First-principles data

| Formula | Space group | System | Functional | Remark | Calculated band gap Eg [eV] |
|---|---|---|---|---|---|
| SiGeO4 | #186 | - | PBEsol | doubtful | 3.98 |
| Ge3Si3N8 | #174 | external pressure of 5 GPa | PBE | - | 3.25 |